Simulation summary

According to PBEsol+D3(BJ), KAlSeTe [I2_12_12_1, No. 24] (+1.2% uniaxial strain parallel to [010]) (remark: doubtful: it relaxed to a cell whose proportions differ from the given one's by over 8%) has a volume of 29.7 Å³ per atom. At the r²SCAN level, InAlPAs [R3m, No. 160] shows a volume of 24.2 Å³ per atom. At the r²SCAN level, Pb6SSe5 [C2/m, No. 12] (+0.5% (100) biaxial strain) shows a volume of 29.1 Å³ per atom. At the SCAN level, VRuIr6 [P4/mmm, No. 123] shows a volume of 13.4 Å³ per atom. At the GGA-PBEsol level, YCu3P [P4mm, No. 99] shows a volume of 14.9 Å³ per atom. At the SG4 level, SrIr3B2 [P6/mmm, No. 191] shows a volume of 13.5 Å³ per atom. According to r²SCAN, CuAl4InO8 [R3m, No. 160] has a volume of 10.0 Å³ per atom. At the GGA-PBEsol level, Al2Ga2N3As [Cm, No. 8] shows a volume of 13.3 Å³ per atom.